SrBi2O6 in P-31m, Ba substituting for Sr, 1 in 6; r2SCAN+SOC; substitutional energy: 0.14 eV
monoclinic ordered NbAs0.5P0.5 in C2, C-on-P substitution (CP) (site 2 of 2), 1-in-9 replacement; MACE-MPA-0+D3(BJ) (machine-learned potential); substitutional energy: 2.95 eV
A15 V3Al, In-on-Al substitution (In(Al)), 1-in-8 replacement; TPSS (remark: doubtful: it includes the strain energy of another functional's geometry); substitutional energy: 0.94 eV
tetragonal ordered In0.25Ga0.25Al0.5N in P-42c, Mg-on-In substitution (MgIn), 1-in-4 replacement; PBEsol+D3(BJ) (remark: doubtful: it includes the strain energy of another functional's geometry); substitutional energy: 0.10 eV
CaPt4Al6 in P-6m2, In substituting for Al (5-fold site), 1 in 18; PBEsol; substitutional energy: 1.11 eV
L12 TaRh3 in Pm-3m, Zr-on-Ta substitution (ZrTa), 1-in-8 replacement; HSE06 (remark: doubtful: it includes the strain energy of another functional's geometry); substitutional energy: -0.52 eV
NiAs-type SnCu in P63/mmc, Pt substituting for Sn, 1 in 16; LDA (remark: doubtful: it includes the strain energy of another functional's geometry); substitutional energy: 0.68 eV
cubic Ta3Sn in Pm-3n, Zn-on-Ta substitution (ZnTa), 1-in-24 replacement; optPBE-vdW; substitutional energy: 0.51 eV
YSi2 in P6/mmm, Sn substituting for Y, 1 in 8; PET-MAD-S 1.6 (machine-learned potential); substitutional energy: 3.88 eV
tetragonal Mg4Pt5Al in P4/mmm, Zn-on-Al substitution (ZnAl), 1-in-4 replacement; HSE06; substitutional energy: 0.93 eV
trigonal ordered Mg0.5Zn0.5O in P3m1, In-on-Zn substitution (InZn), 1-in-9 replacement; PBEsol; substitutional energy: 1.06 eV
monoclinic Mg3CdZn2S6 in Cm, Al-on-Mg substitution (AlMg) (site 1 of 3), 1-in-9 replacement; PET-OMat-S (machine-learned potential); substitutional energy: 1.09 eV
tetragonal ordered Cd0.25Hg0.75Te in P-4m2, Ga-on-Hg substitution (GaHg) (site 2 of 2), 1-in-12 replacement; r2SCAN+rVV10+SOC (remark: doubtful: it includes the strain energy of another functional's geometry); substitutional energy: 0.28 eV
Pt2Bi3Te in P-3, Pb substituting for Pt (next to 6 Bi), 1 in 12; rev-vdW-DF2 (remark: doubtful: it includes the strain energy of another functional's geometry); substitutional energy: 1.44 eV
rock-salt GaTe in Fm-3m, Br substituting for Te, 1 in 27; LDA (remark: doubtful: it includes the strain energy of another functional's geometry); substitutional energy: -0.70 eV
BaGe7P12 in R-3, Pb substituting for P (site 1 of 2), 1 in 24; MACE-MPA-0+D3(BJ) (machine-learned potential); substitutional energy: 1.03 eV
cubic Ta3Zn2N in P4_132, Se-on-N substitution (SeN), 1-in-4 replacement; vdW-DF3-opt2; substitutional energy: 4.71 eV
orthorhombic Sc3Ni4Ge4 in Immm, As-on-Ge substitution (AsGe) (9-fold site), 1-in-12 replacement; OFR2 (remark: doubtful: it includes the strain energy of another functional's geometry); substitutional energy: -0.71 eV
monoclinic Ag2SnSSe2 in Cm, Hg-on-Ag substitution (HgAg), 1-in-12 replacement; N12 (remark: doubtful: it includes the strain energy of another functional's geometry); substitutional energy: 0.27 eV
tetragonal CdAs2 in I4_122, Ag-on-As substitution (AgAs), 1-in-16 replacement; r²SCAN; substitutional energy: 1.84 eV
Na2CdSTe in P3m1, Al substituting for Cd, 1 in 9; r2SCAN+D4; substitutional energy: 0.99 eV
Mg3La4 in Cmmm, Cd substituting for Mg, 1 in 12; r²SCAN; substitutional energy: -0.57 eV
WC-type ZrTe, Se-on-Te substitution (SeTe), 1-in-18 replacement; r²SCAN; substitutional energy: -0.73 eV
monoclinic ordered In0.5Ga0.5Se0.875Te0.125 in Pm, Hg-on-In substitution (HgIn) (site 1 of 4), 1-in-8 replacement; rVV10; substitutional energy: 1.11 eV
tetragonal HfPd6Ag in P4/mmm, Li-on-Pd substitution (LiPd) (next to 4 Ag and 8 Pd), 1-in-24 replacement; PET-OMat-S (machine-learned potential); substitutional energy: -0.68 eV
trigonal ordered Hf0.5Zr0.5SnSe4 in P3m1, Pb-on-Sn substitution (PbSn) (site 1 of 2), 1-in-6 replacement; r2SCAN+rVV10; substitutional energy: 1.05 eV
cubic MgTiFe4 in F-43m, Ag-on-Mg substitution (AgMg), 1-in-4 replacement; LDA (remark: doubtful: it includes the strain energy of another functional's geometry); substitutional energy: 0.81 eV
cubic Rh7Pd in Fm-3m, Au-on-Pd substitution (AuPd), 1-in-4 replacement; MACE-MPA-0 (machine-learned potential); substitutional energy: 0.49 eV
Cu2ZnSnSe4 in I-42m, Sb substituting for Sn, 1 in 4; PBEsol; substitutional energy: 1.02 eV
tetragonal Bi2O2Te in I4/mmm, Lu-on-Bi substitution (LuBi), 1-in-10 replacement; AM05 (remark: doubtful: it includes the strain energy of another functional's geometry); substitutional energy: -4.67 eV
monoclinic Ti3TaAl4 in C2/m, Zn-on-Al substitution (ZnAl) (site 1 of 2), 1-in-16 replacement; SevenNet-0 (machine-learned potential); substitutional energy: 0.40 eV
tetragonal Zn3S2Se in P-4m2, Bi-on-Se substitution (BiSe), 1-in-8 replacement; PET-OMat-S (machine-learned potential); substitutional energy: 2.93 eV